Q: What does r2SCAN give for trigonal Al$_2$NP (P3m1, #156) (+1% biaxial strain in the (0001) plane)?
A: The E$_{strained}$ − E$_{unstrained}$ is 2.219 meV per atom and the average in-plane stress (tensile positive) is 2.433 GPa.

Q: What does MACE-MPA-0 (machine-learned potential) give for a 2D sheet of ordered TiSe$_{1.5}$S$_{1.5}$ (on the lattice of Hf2Se3S3) (remark: doubtful)?
A: The lowest optical phonon frequency at Γ (imaginary shown as negative) is 44.96 cm^-1.

Task: estimate the MACE-MPA-0 (machine-learned potential) result for rhombohedral B$_2$CdO$_6$Zr (R$\bar{3}$, #148) (+2% biaxial strain in the (0001) plane, other dimensions held).
Answer: E$_{strained}$ − E$_{unstrained}$ 9.413 meV per atom and average in-plane stress (tensile positive) 6.305 GPa

Q: What does PET-OMat-S (machine-learned potential) give for Al8P5As2Sb (R3m)?
A: The bulk elastic modulus is 72 GPa.

Q: What does SCAN give for hexagonal intermetallic HfCr$_2$ (P6$_3$/mmc, #194) (remark: doubtful: it includes the strain energy of another functional's geometry)?
A: The formation energy from the elements is -0.05 eV/atom.

Q: What does LAK give for cubic yttrium calcium sulfide (Y$_2$CaS$_4$) (Fd$\bar{3}$m, #227) (remark: doubtful: it includes the strain energy of another functional's geometry)?
A: The formation energy from the elements is -2.43 eV/atom.

Q: What does PET-MAD-S 1.6 (machine-learned potential) give for KNi2Se2 (I4/mmm) (+2% biaxial strain in the (001) plane)?
A: The E$_{strained}$ − E$_{unstrained}$ is 2.602 meV per atom and the average in-plane stress (tensile positive) is 1.073 GPa.

Q: What does PET-MAD-S 1.6+D3(BJ) (machine-learned potential) give for trigonal ordered HfS$_{0.4}$Se$_{1.6}$ (P$\bar{3}$m1, #164) (P-3m1 order with 20% unlike pairs)?
A: The cell volume per atom is 24.5 Å³ per atom.